Computed values

[DFT-PBEsol] GeSiCSn (space group P3m1), (11-20) surface, d_slab = 7.4 Å: E_surf = 0.90 J/m²
[r²SCAN+rVV10] NaYAsBr (space group R3m), (11-20) surface, 4.1 Å film (remark: doubtful: it includes the strain energy of another functional's geometry): E_surf = 0.74 J/m²
[DFT-PBEsol] NiCu (space group C2/m), (100) surface, d_slab = 9.9 Å: E_surf = 2.34 J/m²
[r²SCAN+D3(BJ)] SrAg2Si2 (space group I4/mmm), (100) surface, 8.8 Å film (remark: doubtful: it includes the strain energy of another functional's geometry): E_surf = 1.26 J/m²
[PET-MAD-S 1.6 (machine-learned potential)] LiAg3Br4 (space group C2/m), (010) surface, 4.1 Å film: E_surf = 0.25 J/m²
[revPBE] dicalcium cuprate (Ca2CuO3) (space group Immm), (010) surface, d_slab = 7.6 Å (remark: doubtful: it includes the strain energy of another functional's geometry): E_surf = 1.00 J/m²
[r²SCAN+SOC] InBTeF4 (space group F-43m), (110) surface, d_slab = 10.9 Å (remark: doubtful: it includes the strain energy of another functional's geometry): E_surf = -0.73 J/m²
[DFT-PBE] La3ScIn2 (space group P-3m1), (10-10) surface, d_slab = 19.2 Å: E_surf = 0.84 J/m²
[DFT-r2SCAN] trimagnesium diphosphide (Mg3P2) (space group Pn-3m), (111) surface, d_slab = 3.5 Å: E_surf = 0.60 J/m²
[PBEsol+D3(BJ)] chalcopyrite CdGeAs2 (space group I-42d), (110) surface, 8.4 Å film (remark: doubtful: it includes the strain energy of another functional's geometry): E_surf = 0.87 J/m²
[DFT-PBEsol] B20 NiSi (space group P213), (001) surface, 4.5 Å film: E_surf = 1.20 J/m²
[SevenNet-0 (machine-learned potential)] lithium aluminum disulfide (LiAlS2) (space group R3m), (11-20) surface, d_slab = 7.5 Å: E_surf = 0.32 J/m²
[MACE-MPA-0 (machine-learned potential)] half-Heusler TaFeSb (space group F-43m), (110) surface, d_slab = 18.9 Å: E_surf = 1.61 J/m²
[PET-OMAD-S (machine-learned potential)] chalcopyrite copper gallium selenide, (110) surface, d_slab = 8.1 Å: E_surf = 0.39 J/m²
[MACE-MPA-0 (machine-learned potential)] TiCoCu2 (space group Pmmm), (110) surface, d_slab = 4.3 Å: E_surf = 1.33 J/m²
[SevenNet-l3i5 (machine-learned potential)] CaCdS2O8 (space group Amm2), (010) surface, d_slab = 3.5 Å: E_surf = 0.31 J/m²
[PET-OMat-S (machine-learned potential)] lithium gallium ditelluride (LiGaTe2) (space group R3m), (11-20) surface, d_slab = 6.5 Å: E_surf = 0.20 J/m²
[DFT-PBEsol] Li3Ga2AlO6 (space group C2/m), (010) surface, d_slab = 4.3 Å: E_surf = 1.78 J/m²
[PW91] TiRuNiGa (space group P4mm), (110) surface, d_slab = 4.3 Å (remark: doubtful: it includes the strain energy of another functional's geometry): E_surf = 1.64 J/m²
[EAM (force field)] dhcp aluminium, (0001) surface, d_slab = 7.1 Å: E_surf = 0.91 J/m² [experiment: Al (Fm-3m): mean surface energy = 0.98 J/m² (solid-vapor surface)]
[MACE-MPA-0 (machine-learned potential)] rocksalt caesium chloride (space group Fm-3m), (001) surface, d_slab = 13.8 Å: E_surf = 0.12 J/m²
[RPBE] ordered Ta0.5Nb0.5C (space group P4/mmm), (110) surface, d_slab = 6.7 Å (remark: doubtful: it includes the strain energy of another functional's geometry): E_surf = 1.33 J/m²
[PET-OMat-S (machine-learned potential)] ZrTaIr2Si2 (space group Pmn2_1), (100) surface, d_slab = 5.8 Å: E_surf = 2.48 J/m²
[DFT-PBEsol] SrHfO3 (space group Pnma), (100) surface, 11.6 Å film: E_surf = 1.35 J/m²